Simulation summary

* amorphous In-Ga-O with In:Ga = 2:1, O atom (bonded to 2 In and 1 Ga; 3.45 Å from the defect) at interstitial H (charge -1; as a hydroxyl; nearest metals Ga at 2.3 Å, In at 2.6 Å, Ga at 2.7 Å, In at 3.0 Å and Ga at 3.5 Å): r2SCAN (remark: not checked against measurements; a learned potential made the glass; it may ionize in a larger cell; metals trap two of the electrons, and in HSE06 such forms are almost never as stable as charge +1; includes a lasting rearrangement of the glass; without the cell's charged background, about 0.2 eV higher per unit of positive charge; with the core hole its sign may differ) initial-state oxygen 1s core-electron binding energy minus its mean value in the film without defects -0.44 eV, change in the atom's initial-state O 1s binding energy on introducing the defect -0.01 eV